formula  space group  method  remark  total magnetic moment per atom [μB per atom]
CaFeN  P42/mmc, no. 131  DFT-PBEsol  -  0.00
ScAlMo2Sb2O12  Cmmm  r²SCAN+rVV10  -  0.00
Ti3NbSe2  P4mm  DFT-r2SCAN  -  0.00
U7N12  R-3, no. 148  DFT-r2SCAN  -  0.32
CaMg2Pd  Cmcm, no. 63  DFT-r2SCAN  -  0.00
ordered Sn0.8Si0.2  P-6m2, no. 187  DFT-r2SCAN  -  0.00
CuVO3  Im-3, no. 204  DFT-r2SCAN  -  0.00
Ag2Zn2O3(O2)  C2, no. 5  DFT-r2SCAN  -  0.00
Ge3SiO8  P3221  DFT-r2SCAN  -  0.00
YNb3O6  P1  DFT-r2SCAN  -  0.00
BeZnP2  Pca21, no. 29  DFT-r2SCAN  -  0.00
CoGa4Al  I4/mcm, no. 140  DFT-r2SCAN  -  0.00
Pd2S  I-43d, no. 220  r²SCAN+rVV10  -  0.00
Ca2Pd2O5  P21/c, no. 14  DFT-r2SCAN  -  0.00
Sc3Si  Pnma, no. 62  DFT-r2SCAN  the magnetic order is undecided  0.00
TiReO4  I41md, no. 109  DFT-r2SCAN  -  0.00